Simulation summary

| Compound | Space group | System | lab value | Theory | Remark | Result |
|---|---|---|---|---|---|---|
| OSiO on the (111) surface of rhodium | - | - | - | RPBE//rev-vdW-DF2 | the same calculation in rev-vdW-DF2 missed its lab check | ΔE_form with H2O, SiH4 and H2 gases as the energy reference -0.33 eV |
| Au | Fm-3m | Pd on Au's site next to a vacancy of Au, in the lowest form on its migration path | - | RPBE | a rival form or path lies close; the same calculation in PBEsol missed its lab check | lowest eigenvalue of the elastic dipole tensor (positive for lattice expansion) -8.5 eV; P_2, elastic dipole tensor eigenvalue with P_1 ≤ P_2 ≤ P_3 (positive for expansion) -8.3 eV; largest principal value of the elastic dipole tensor (positive for lattice expansion) -8.3 eV |
| amorphous InGaZnO4 cooled from the melt at 3 K/ps | - | O atom (bonded to 1 Ga and 2 Zn; to 1 Ga and 3 Zn without the defect; 1.88 Å from the defect) at interstitial H (charge -1; as a hydroxyl; nearest metals Ga at 2.4 Å, In at 2.5 Å, Zn at 2.6 Å, In at 2.6 Å and Ga at 3.5 Å) | - | LAK on r²SCAN geometries | such values missed their lab check; a learned potential made the glass; metals trap two of the electrons, and in HSE06 such forms are almost never as stable as charge +1; includes a lasting rearrangement of the glass | ¹⁷O C_Q -4.69 MHz |
| free pair of neutral boron and silver atoms | - | lowest electronic state found, head-on collision, by centre-of-mass energy | - | scalar-relativistic CCSD(T) | not checked against measurements | minimum approach distance at an energy of 1000 eV 0.388 Å; minimum approach distance at an energy of 3000 eV 0.2471 Å |
| Nb3 Te4 | P63/m | - | a = 10.671, c = 3.647 Å | r2SCAN meta-GGA | without dispersion, so weakly bound layers or chains may lie too far apart | lattice parameter a 10.814 Å; c-axis lattice parameter 3.661 Å |
| COH* → OH* + C* on Mo(111) | - | - | - | harmonic transition-state theory on rev-vdW-DF2 | this method missed its lab check on barriers | lg(k_fwd/s⁻¹) at 200 °C 9.7; lg(k_fwd/s⁻¹) at 300 °C 10.3; lg(k_fwd/s⁻¹) at 400 °C 10.8; log10 of the site-normalized backward rate constant in s⁻¹ at unit coverages, 300 °C -0.7 |
| NO on Co/Si-terminated CoSi(100) in the presence of preadsorbed silicon (15.4 × 10¹⁴ atoms/cm²) | - | 1.17 nm² cell | - | rev-vdW-DF2 | the surface itself rearranges | shortest N–Si bond length between adsorbate and surface 1.75 Å; shortest O–Si bond length between adsorbate and surface 1.70 Å; d_N–O of the adsorbed species 1.46 Å |
| Br* + NH3* → HBr* + NH2* on Si-terminated tetragonal MoSi2(112) | - | - | - | optB88-vdW//rev-vdW-DF2 | the same calculation in rev-vdW-DF2 missed its lab check; a lower minimum lies just before the saddle | E_act vs. separately adsorbed reactants 1.19 eV |
| Si substituting for Al at the 180° domain wall on (21-30) in wurtzite AlN | - | an IDB* with a kink every 2½ cells, whose step moves those kinks, charge +1, one defect per 123 Å² of wall | - | PBEsol on r²SCAN+rVV10 geometries | not checked against measurements | energy barrier for moving the defect-free domain wall over the same wall area 1.397 eV |
| reaction Si2* → 2 Si* on Ru/Si-terminated CsCl-type RuSi(110) | - | - | - | rev-vdW-DF2 | not checked against measurements | reaction energy at infinite separation of the adsorbed species 0.32 eV |
| a-Si3N4 surface bearing 4.3 NH2 groups and 4.3 NH groups per nm² | - | reaction [C4H10O3Si]H* + Ru(EtCp)2 → [C4H10O3Si]Ru(EtCp)* + EtCpH (Ru(EtCp)2 = bis(ethylcyclopentadienyl)ruthenium) at a full inhibitor layer of butyltrihydroxysilane (bound by Si(nBu)(OH)3 + NH2* → SiC4H11O3* + NH3; 3.4 per nm²), 1.16 nm² cell | - | ωB97M-V//r²SCAN+rVV10 | not checked against measurements; its edge-sharing tetrahedra may be unusually reactive; one patch of a glass that a learned potential made; the slab has a lower form | ΔE_TS (vs. separated reactants) 2.31 eV; activation barrier from the adsorbed state 3.44 eV; reaction energy before product desorption, relative to the separated reactants 1.53 eV; net reaction energy with reactants and products at infinite separation 2.28 eV |
| TaI3* → TaI2* + I* on the N-terminated ε-TaN(10-11) surface | - | - | - | harmonic transition-state theory on optB88-vdW//rev-vdW-DF2 | the same calculation in rev-vdW-DF2 missed its lab check on barriers | lg(k_fwd/s⁻¹) at 200 °C 12.1; lg(k_fwd/s⁻¹) at 300 °C 12.1; lg(k_fwd/s⁻¹) at 400 °C 12.1; log10 of the site-normalized backward rate constant in s⁻¹ at unit coverages, 300 °C 10.6 |
| gas-phase reaction BiH2(SMe) → BiH2 + SMe | - | - | - | PBE0-D3(BJ) | - | Bi-L bond length in the reactant (L = leaving ligand, bound through S) 2.504 Å; overall Wiberg-Mayer bond order between the leaving ligand and the rest of the complex 0.96; relaxed force constant of the breaking bond 167 N/m; Bader charge of the leaving ligand in the reactant -0.36 e; vertical electronic dissociation energy (unrelaxed fragments) 230 kJ mol⁻¹ |
| Si28B6P4O75 model of BPSG with three B and two P for every 14 Si | - | one CH4 molecule, at one cell's bottleneck, in a ring of 7 Si, 1 B, 3 P and 11 O atoms, centred 2.22 Å from the nearest atom of the undisturbed glass, closest contact H to O 2.15 Å, at the transition state | - | r²SCAN+rVV10 | the glass is a bond-switching model | sum of the net Bader charges of the molecule's atoms 0.01 e; maximum intramolecular bond length d_max 1.090 Å; maximum host-atom displacement 0.67 Å; E_strain (glass) 0.52 eV |
| the Al-terminated θ-CuAl2(110) / 8.2 N atoms per nm² / Al2-terminated θ-CuAl2(110) junction | - | listed from the bottom up, close-packed rows parallel | - | LAK + Landauer transport | the same calculation in r2SCAN missed its lab check on sharp joins of pure metals; an idealized interface; a lower structure may exist | specific resistance (resistance × area) 2.77 fΩ m²; average probability of electron reflection 71.0 %; G/A (Landauer) 0.2557 ×10¹⁵ S/m² |
| molybdenum borocarbide (Mo2BC) | Cmcm | r2SCAN structure, axes c < a < b | - | r2SCAN meta-GGA | the lattice has imaginary phonons at 295 K in one or more functionals | Sharvin conductance per unit area through the (001) plane 0.768 ×10¹⁵ S/m²; Sharvin conductance per unit area through the (100) plane 0.788 ×10¹⁵ S/m²; Sharvin conductance per unit area through the (010) plane 0.412 ×10¹⁵ S/m²; Sharvin conductance per unit area through the (110) plane 0.780 ×10¹⁵ S/m²; Sharvin conductance per unit area through the (101) plane 0.761 ×10¹⁵ S/m²; Sharvin conductance per unit area through the (011) plane 0.761 ×10¹⁵ S/m² |
| In on N's site in free-standing monolayer h-BN | - | - | - | rev-vdW-DF2 | not checked against measurements | formation energy when neutral (from solid In and N2 gas) 8.26 eV |
| the gas-phase reaction LuEt3 → LuHEt2 + C2H4 | - | - | - | r²SCAN-D4//PBE0-D3(BJ) | not checked against measurements | enthalpy of reaction at 298 K 127.3 kJ mol⁻¹ |
| orthorhombic Pca2₁ HfO2 with Zr on 50% of cation sites, the dopants ordered in consecutive neighbouring cation planes perpendicular to the polar phase's a axis | - | stress-free, Hf16Zr16O64 cell, uniform polarization reversal with the polar and spacer layers swapping roles | - | HSE06 on r²SCAN+rVV10 geometries | not checked against measurements; may be too low, as this method's own top may lie elsewhere; another path to the same state is lower | energy barrier for polarization reversal 50.0 meV per formula unit |
| amorphous Si3N4 bearing 4.3 NH2 and 4.3 NH nm⁻² compared with amorphous SiO2 bearing 4.1 OH nm⁻² | - | initial uptake of tricarbonyl(1,3-cyclohexadiene)ruthenium with no inhibitor, precursor at 10 Pa | - | transition-state theory on ωB97M-V//r²SCAN+rVV10 (no better than guessing on published processes) | r2SCAN+rVV10 missed its lab check on sticking probabilities; first steps on ideal surfaces, not a film's selectivity; one patch of a glass that a learned potential made; the limits are for a further step that takes 1 s or no time; the slab has a lower form; this approach missed its lab check on selectivity; uptake on SiO2 may be too low | lower limit of lg(r_Si3N4/r_SiO2) at 150 °C -10.3; lower limit of lg(r_Si3N4/r_SiO2) at 250 °C -8.1; lower limit of lg(r_Si3N4/r_SiO2) at 350 °C -6.7; upper limit of lg(R_Si3N4/R_SiO2) at T = 150 °C -2.6; upper limit of lg(R_Si3N4/R_SiO2) at T = 250 °C -2.0; upper limit of lg(R_Si3N4/R_SiO2) at T = 350 °C -1.8 |
| missing O atom with 2 H atoms added, near the boundary of amorphous Al2O3 on amorphous In3GaZn2O8 | - | 6.7 Å into the amorphous In3GaZn2O8 from interface 2 | - | r2SCAN meta-GGA | one site in one model; the passivant doesn't stay bonded at the defect; the defect moves or rebonds away from this site; this method missed its lab check | O–H separation at charge state +4 0.989 Å; harmonic O-H stretching-mode wavenumber (q = +4) 3190 1/cm; anharmonic O-H stretch wavenumber, charge state +4 2813 1/cm; harmonic ν̃(O–D) for defect charge +4 2322 1/cm; anharmonic fundamental O–²H stretch wavenumber, charge state +4 2128 1/cm |
| gaseous WO(OMe)2 | - | name: dimethoxooxotungsten | - | binary-encounter-Bethe (BEB) theory on Hartree-Fock orbitals with an ωB97M-V threshold | not checked against measurements; Hartree-Fock's electronic state may differ from DFT's | electron-impact TICS at 50 eV 12.9 Å²; electron-impact TICS at 70 eV 14.1 Å²; electron-impact TICS at 100 eV 14.1 Å²; electron-impact TICS at 200 eV 11.7 Å²; electron-impact TICS at 500 eV 7.17 Å²; electron-impact TICS at 1000 eV 4.41 Å² |
| breakup of surface-bound SiH3Cl into surface-bound SiH2Cl and H fragments on (021)-oriented, Si-terminated C49 TiSi2 (crystal axes chosen so that a < c < b) | - | - | - | harmonic transition-state theory on rev-vdW-DF2 | this method missed its lab check on barriers; the saddle has no imaginary mode on a rigid slab | lg(k_fwd/s⁻¹) at 200 °C 11.4; lg(k_fwd/s⁻¹) at 300 °C 11.5; lg(k_fwd/s⁻¹) at 400 °C 11.7; log10 of the site-normalized backward rate constant in s⁻¹ at unit coverages, 300 °C 3.2; log10 γ at 300 °C, γ = reaction probability per gas-surface collision -1.2 |
| gas-phase reaction [Zn(SH)2]2 → 2 Zn(SH)2 | - | - | - | PBE0-D3(BJ) | not checked against measurements | dissociation enthalpy at 298 K 107.0 kJ mol⁻¹; reaction entropy at a temperature of 298 K and a pressure of 1 bar 177 J/(mol K) |